Calculated properties

Pt$_2$AgS$_4$ (space group P2/m, No. 10) by r²SCAN → a-axis lattice constant 6.293 Å, b lattice parameter 7.149 Å, c-axis lattice parameter 6.824 Å
SmCo2Si2 (space group I4/mmm) by SOGGA → D(E) averaged from about 0.2 eV below to about 0.2 eV above E$_F$ 1.930 states/eV per atom, spin polarization around the Fermi energy 72.76 %, maximum local spin moment 5.290 Bohr magnetons